DFT results

Sn$_{5}$S$_{2}$Se$_{2}$Te in R3m was studied in r²SCAN (remark: doubtful: the gap is so narrow that the bands may be inverted), where its electron effective mass equals 0.15 electron masses.

Within MS0, CdGeTeO$_{6}$ in P312 is found to have an electron effective mass of 0.27 electron masses.

Within r²SCAN+D3(BJ), ZnBiI in Cmcm (remark: doubtful: the gap is so narrow that the bands may be inverted) is found to have an electron effective mass of 0.07 electron masses.

Within GGA-PBEsol, AuAlS$_{2}$ in I-42d is found to have an electron effective mass of 0.14 electron masses.

Within GGA-PBEsol, Na2MnSnI6 in R3 is found to have an electron effective mass of 0.81 electron masses.

Na$_{2}$LiAg$_{3}$C$_{6}$ in R32 was studied in r²SCAN+D3(BJ)-ATM+SOC, where its electron effective mass equals 0.40 electron masses.

Within MS0, NaLuPoTe in R3m (superlattice, 1/1 stacking) is found to have an electron effective mass of 0.43 electron masses.

CsMgH$_{2}$F in P4/mmm was studied in HSE, where its electron effective mass equals 0.39 electron masses.

Within r²SCAN+SOC, Sc2SnSeS3 in Cm is found to have an electron effective mass of 0.45 electron masses.

Within GGA-PBEsol, Mg2Zn3CdSe2Te4 in C2 is found to have an electron effective mass of 0.11 electron masses.

SrCaSn$_{2}$Te$_{4}$ in P2/m was studied in HSE, where its electron effective mass equals 0.21 electron masses.

SrRuTeO$_{6}$ in P312 was studied in r²SCAN (remark: doubtful), where its electron effective mass equals 2.66 electron masses.

lithium hexafluorotitanate (Li$_{2}$TiF$_{6}$) in P-31m was studied in GGA-PBEsol (remark: doubtful), where its electron effective mass equals 9.06 electron masses.

Ba$_{2}$HfSe$_{4}$ in I4/mmm was studied in GLLB-SC, where its electron effective mass equals 0.26 electron masses.

Within SCAN, CdZn$_{2}$S$_{3}$ in I-4m2 (+0.75% biaxial strain parallel to (001)) is found to have an electron effective mass of 0.18 electron masses.

magnesium metagermanate (MgGeO$_{3}$) in R32 was studied in r²SCAN+D3(BJ)-ATM, where its electron effective mass equals 0.33 electron masses.

Within r²SCAN, CuCd$_{2}$AlS$_{4}$ in I-4 is found to have an electron effective mass of 0.19 electron masses.

Within r²SCAN, MgCu2SnSeTe3 in Cm (remark: doubtful) is found to have an electron effective mass of 0.07 electron masses.

Within mBEEF, Ca$_{4}$H$_{5}$F$_{3}$ in P-43m is found to have an electron effective mass of 1.38 electron masses.

Within EV93, Cs$_{3}$VO$_{2}$S$_{2}$ in Imm2 is found to have an electron effective mass of 2.11 electron masses.

Within TASK, Ag$_{3}$TaSe$_{2}$Te$_{2}$ in Cmm2 is found to have an electron effective mass of 1.20 electron masses.

zinc zirconate (ZnZrO$_{3}$) in R3c was studied in mTASK (remark: doubtful), where its electron effective mass equals 0.75 electron masses.

Within r²SCAN, Rb$_{2}$I$_{2}$Br$_{3}$Cl in R3m is found to have an electron effective mass of 1.30 electron masses.

Mg$_{2}$Hg$_{4}$Se$_{3}$S$_{3}$ in P1 was studied in r²SCAN, where its electron effective mass equals 0.09 electron masses.